Simulation summary

1. tetragonal Ti3Ag3O in No. 123: r²SCAN magnetic moment per atom 0.00 Bohr magnetons per atom
2. tetragonal Rb3AuPb4 in No. 115: r²SCAN+rVV10 magnetic moment per atom 0.00 Bohr magnetons per atom
3. rhombohedral SrCaGaSbO6 in No. 146: r²SCAN magnetic moment per atom 0.00 Bohr magnetons per atom
4. triclinic Pb2HgBr6 in No. 2: optB86b-vdW magnetic moment per atom 0.00 Bohr magnetons per atom
5. TiH in Fm-3m: PBEsol magnetic moment per atom 0.00 Bohr magnetons per atom
6. YPd2Be3 in Cmmm: r²SCAN magnetic moment per atom 0.00 Bohr magnetons per atom
7. hexagonal LiCu2 in No. 189: r²SCAN magnetic moment per atom 0.00 Bohr magnetons per atom
8. cubic zinc aluminum selenide (ZnAl2Se4) in No. 227: HSE06 magnetic moment per atom 0.00 Bohr magnetons per atom
9. tetragonal KBr2Cl in No. 129: r²SCAN magnetic moment per atom 0.00 Bohr magnetons per atom
10. orthorhombic ScNiGe in No. 62: r²SCAN magnetic moment per atom 0.00 Bohr magnetons per atom
11. monoclinic TlSiH2Cl in No. 11: r²SCAN+rVV10 magnetic moment per atom 0.00 Bohr magnetons per atom
12. rhombohedral Li2AgFeF6 in No. 146: r²SCANh magnetic moment per atom 0.00 Bohr magnetons per atom
13. rhombohedral thallium bismuth telluride (TlBiTe2) in No. 166: rev-vdW-DF2 magnetic moment per atom 0.00 Bohr magnetons per atom
14. rhombohedral magnesium thiogallate (MgGa2S4) in No. 166: r²SCAN+rVV10 magnetic moment per atom 0.00 Bohr magnetons per atom
15. ScZr2O5Br in Pmmn: r²SCAN+D4 magnetic moment per atom 0.00 Bohr magnetons per atom
16. CoNiBeSi in F-43m: r²SCAN magnetic moment per atom 0.31 Bohr magnetons per atom
17. HfZr3OBr4 in R3m: r²SCAN+rVV10 magnetic moment per atom 0.00 Bohr magnetons per atom
18. LiCr2SbO6 in R3: r²SCAN+U magnetic moment per atom 0.60 Bohr magnetons per atom
19. tetragonal NdLuO2Br2 in No. 99: r²SCAN+rVV10 (remark: 4f moments left out) magnetic moment per atom 0.00 Bohr magnetons per atom
20. Zr2NbIn in P4/mmm: r²SCAN+rVV10 magnetic moment per atom 0.00 Bohr magnetons per atom
21. monoclinic In2O2(CO3) in No. 8: HSE06 magnetic moment per atom 0.00 Bohr magnetons per atom
22. cubic caesium hexafluorotitanate (Cs2TiF6) in No. 225: r²SCAN+rVV10 magnetic moment per atom 0.00 Bohr magnetons per atom
23. LaNbO4 in I41/a: r²SCAN magnetic moment per atom 0.00 Bohr magnetons per atom
24. cubic AuInBi in No. 216: r²SCAN magnetic moment per atom 0.00 Bohr magnetons per atom